{"compound": "Be15Se16Zn(100)", "space_group": "C2/m", "method": "r²SCAN", "remark": "perhaps lowered by a distortion", "specific surface energy [J/m^2]": 0.1}
{"compound": "S2Sn(210)", "space_group": "Fd-3m", "method": "r2SCAN+rVV10", "specific surface energy [J/m^2]": 0.5}
{"compound": "In4IrLa12(211)", "space_group": "Im-3m", "method": "r²SCAN", "specific surface energy [J/m^2]": 0.8}
{"compound": "N3TaTh(11-20)", "space_group": "R3c", "method": "r²SCAN", "specific surface energy [J/m^2]": 1.6}
{"compound": "BaOSc2(001)", "space_group": "P-4m2", "method": "r²SCAN", "specific surface energy [J/m^2]": 0.3}
{"compound": "brannerite-type MgO6V2(11-2)", "space_group": "C2/m", "method": "r2SCAN+U+rVV10", "specific surface energy [J/m^2]": 1.1}
{"compound": "ISb(40-1)", "space_group": "C2/m", "method": "r2SCAN+rVV10", "specific surface energy [J/m^2]": 0.2}
{"compound": "Cd4SeTe3(110)", "space_group": "I-42m", "method": "r²SCAN", "specific surface energy [J/m^2]": 0.3}
{"compound": "As2Mg4O(11-20)", "space_group": "R-3", "method": "r2SCAN+rVV10", "specific surface energy [J/m^2]": 0.8}
{"compound": "La5Th3Ge6", "space_group": "P1", "system": "(02-1) surface", "method": "r²SCAN", "specific surface energy [J/m^2]": 1.1}
{"compound": "A15 IrMo3(221)", "method": "r²SCAN", "specific surface energy [J/m^2]": 3.1}
{"compound": "Sr23SiO24", "space_group": "Amm2", "system": "(120) surface", "method": "r²SCAN", "remark": "may be polar", "specific surface energy [J/m^2]": 0.8}
{"compound": "AsCu3MoSe3(10-11)", "space_group": "R3m", "method": "r²SCAN", "specific surface energy [J/m^2]": 0.5}
{"compound": "In3SbSe3(11-1)", "space_group": "Pm", "method": "r2SCAN+rVV10", "specific surface energy [J/m^2]": 0.4}
{"compound": "CdI4Pb(13-3)", "space_group": "P2_1/c", "method": "r2SCAN+rVV10", "remark": "perhaps lowered by a distortion", "specific surface energy [J/m^2]": 0.2}
{"compound": "Zn7Ge(SH)16", "space_group": "C2", "system": "(100) surface", "method": "r²SCAN", "specific surface energy [J/m^2]": 0.2}
{"compound": "CuO6Ta2(010)", "space_group": "Immm", "method": "r2SCAN+U", "specific surface energy [J/m^2]": 0.8}
{"compound": "BeHg4Se5(210)", "space_group": "I-4", "method": "r2SCAN+rVV10", "specific surface energy [J/m^2]": 0.4}
{"compound": "Br3Cd2Cl7Tl6(021)", "space_group": "Cm", "method": "r2SCAN+rVV10", "specific surface energy [J/m^2]": 0.3}
{"compound": "CdHg2S4Zn(110)", "space_group": "I-42m", "method": "r²SCAN", "specific surface energy [J/m^2]": 0.4}
{"compound": "CrB-type NbB", "space_group": "Cmcm", "system": "(111) surface", "method": "r²SCAN", "specific surface energy [J/m^2]": 3.1}
{"compound": "Cu2KPaSe4(001)", "space_group": "C2/m", "method": "r²SCAN", "specific surface energy [J/m^2]": 0.2}
{"compound": "Ba2P2S6(111)", "space_group": "P-1", "method": "r2SCAN+rVV10", "specific surface energy [J/m^2]": 0.4}
{"compound": "O2PdSc(01-12)", "space_group": "R-3m", "method": "r²SCAN", "specific surface energy [J/m^2]": 0.9}